Calculated properties

* bare monoclinic ZrO2(-111) substrate, ordered monolayer of the amine C6H7N (R-NH2 → RNH2*, R = phenyl), 4.51 molecules/nm², 2 per cell: rev-vdW-DF2 (remark: this kind of calculation missed its lab check; such tilts were far too large) average cant angle of the tails, measured from the surface normal 29 °
* uncovered (110) surface of TiO2 with the rutile structure, ordered monolayer of the phosphonic acid C11H25O4P (R-PO(OH)2 → RPO3H* + H*, R = 11-hydroxyundecyl, H* on a surface anion), 5.23 molecules/nm², 2 per cell: rev-vdW-DF2 (remark: this kind of calculation missed its lab check; sensitive to the slab's thickness; such tilts were far too large; not every molecule is bonded to the surface; protons moved, so the layer isn't quite the equation's product) average cant angle of the tails, measured from the surface normal 18 °